Calculated properties

| crystal | symmetry | case | method | remark | result |
|---|---|---|---|---|---|
| 1T-TiSe2 | P-3m1 | sheet, 3 layers | rev-vdW-DF2 | - | DOS near E_F (about ±0.2 eV) 0.297 states/eV per atom |
| Y2Al3As2 | - | (001) surface slab, thickness ≈ 14 Å, indices referred to the ordered cell, Sb substituted for the outermost As | PBEsol | - | DOS near E_F (about ±0.2 eV) 0.322 states/eV per atom |
| ZrCuInBi | P4/nmm | (100) surface, 4.2 Å film | PBE | - | DOS near E_F (about ±0.2 eV) 0.536 states/eV per atom |
| Pd4Se | P-421c | - | r2SCAN | - | DOS near E_F (about ±0.2 eV) 0.444 states/eV per atom |
| hcp Tc | P63/mmc | - | PBE | - | DOS near E_F (about ±0.2 eV) 1.013 states/eV per atom |
| Co2Cu | P2/m | (001) face, 18.2 Å thick layer | r2SCAN+rVV10 | - | DOS near E_F (about ±0.2 eV) 0.655 states/eV per atom; spin polarization P close to the Fermi level -56.50 %; largest single-site spin moment (m_max) 1.967 μ_B |
| InGaBi2 | P-4m2 | (001) face, 4.7 Å thick layer | PBE+D4 | doubtful: the k-mesh, or the interpolation on it, may be too coarse | DOS near E_F (about ±0.2 eV) 0.225 states/eV per atom |
| In2BPSb2 | P3m1 | (11-20) face, 6.3 Å thick layer | PBE+D3(BJ) | - | DOS near E_F (about ±0.2 eV) 0.252 states/eV per atom |